Computed values

According to DFT-PBE, PbFe2HfO6 (R3, no. 146) (remark: doubtful) has an electron effective mass m* of 7.86 m_e. At the DFT-PBE level, Sn2GeSi3N8 (Pm, no. 6) shows an electron effective mass m* of 0.32 m_e. At the DFT-r2SCAN level, Ge2N2O (Cmc21, no. 36) shows an electron effective mass m* of 0.31 m_e. According to DFT (LDA), lanthanum oxyselenide (La2O2Se) (P-3m1, no. 164) (uniaxial strain ∥ [0001]: +2%) has an electron effective mass m* of 0.80 m_e. At the revPBE+D3(BJ) level, Rb2Te (P63/mmc) (at 4.5 GPa) shows an electron effective mass m* of 0.26 m_e. According to DFT-PBE, scandium aluminate (ScAlO3) (R3c, no. 161) (remark: doubtful) has an electron effective mass m* of 2.75 m_e. At the PBE+D3(BJ) level, ordered SnSe0.75S1.25 (Cm, no. 8) shows an electron effective mass m* of 0.48 m_e. At the DFT-PBEsol level, In2GaAl2P5 (Cm, no. 8) ((100) biaxial strain, ε = +0.75%) (remark: doubtful) shows an electron effective mass m* of 0.40 m_e. According to DFT-r2SCAN, ScGaO3 (R32) (on the lattice of ScAlO3) has an electron effective mass m* of 0.58 m_e. According to DFT-r2SCAN, Pb4SeSTe2 (P4/mmm) has an electron effective mass m* of 0.18 m_e. According to GLLB-SC, MgCd2ZnTe4 (Cm, no. 8) ([100], [010] shear strain component = +1.5%) has an electron effective mass m* of 0.12 m_e. According to DFT-PBEsol, a sheet of As6SSe4Te4 has an electron effective mass m* of 0.09 m_e. At the GFN1-xTB (tight binding) level, zirconium(IV) sulfide (ZrS2) (P21/c, no. 14) ((001) biaxial strain, ε = -1.2%) (remark: doubtful) shows an electron effective mass m* of 3.54 m_e. According to DFT-r2SCAN, Ge4InBi3Te10 (Pm, no. 6) (remark: doubtful: the gap is so narrow that the bands may be inverted) has an electron effective mass m* of 0.89 m_e. At the DFT-PBEsol level, ordered Cd0.5Zn0.5Se (P3m1, no. 156) (uniaxial strain ∥ [0001]: +0.5%) shows an electron effective mass m* of 0.07 m_e. At the DFT-PBEsol level, MgZnAs2O7 (C2) (C2 order with 33% unlike pairs) shows an electron effective mass m* of 0.34 m_e. According to DFT-PBEsol, Mg4Hg2SeSTe4 (C2) has an electron effective mass m* of 0.12 m_e. At the DFT-PBEsol level, SnGeSi2O8 (P3) (at 8 GPa) shows an electron effective mass m* of 0.50 m_e. At the revTPSS level, Cd3SiGe2N6 (C2/m, no. 12) (cell parameters taken from Zn3SiGe2N6) shows an electron effective mass m* of 0.23 m_e. According to PBE+D3, ordered Rb0.5Li1.5O (P-3m1, no. 164) has an electron effective mass m* of 0.52 m_e. At the DFT-PBE level, Na2CO3 (C2/m) shows an electron effective mass m* of 0.61 m_e. At the GLLB-SC level, ordered Hf0.5Ti0.5O2 (P21/m, no. 11) (remark: doubtful) shows an electron effective mass m* of 3.33 m_e. At the DFT-PBE level, LaY3O6 (R3, no. 146) (under biaxial strain of +2.4% in the (0001) plane, other dimensions fixed) shows an electron effective mass m* of 0.54 m_e. According to DFT-r2SCAN, InGaZnO4 (R3m) (+1.5% biaxial strain in the (0001) plane) has an electron effective mass m* of 0.21 m_e. Experiment gives unstrained InGaZnO4 (amorphous) an electron mass of 0.34 m_e. At the DFT-PBE level, ordered GaP0.875Sb0.125 (Cm, no. 8) (uniaxial strain ∥ [010]: +4.5%) (remark: doubtful: the gap is so narrow that the bands may be inverted) shows an electron effective mass m* of 0.16 m_e. According to DFT-PBEsol, CuInW2O8 (C2/c) (+2.4% biaxial strain in the (100) plane) (remark: doubtful) has an electron effective mass m* of 1.59 m_e. According to rev-vdW-DF2, hexagonal boron nitride (uniaxial strain ∥ [11-20]: +1.6%) has an electron effective mass m* of 0.52 m_e. According to DFT-PBE, Pb2SnTiO6 (R3m) (remark: doubtful) has an electron effective mass m* of 0.97 m_e. At the vdW-DF2 level, calcium lanthanum sulfide (CaLa2S4) (I-42d, no. 122) ((001) biaxial strain, ε = -1%) shows an electron effective mass m* of 0.58 m_e. According to DFT-PBE, MgZnZr2O6 (R3, no. 146) has an electron effective mass m* of 0.61 m_e. At the DFT-PBE level, CdInAlO4 (Imma, no. 74) (under biaxial strain of +2.4% in the (001) plane, other dimensions fixed) shows an electron effective mass m* of 0.19 m_e. According to GLLB-SC, InGaAl2N4 (P-42m) (+1.6% uniaxial strain along [001]) has an electron effective mass m* of 0.23 m_e.